{"compound": "asymmetric CSL boundary of fcc Cu with an N interstitial, Σ75, 52.2°, (3 -4 0)/(2 -11 10)", "system": "site ranked 1 of 90 from the most stable by a learned potential, 1.04 solute atoms per nm²", "method": "PBEsol", "remark": "not checked against measurements", "ΔE_seg (reference: solute at its most stable site in bulk Cu, negative = favourable) [eV]": -0.83}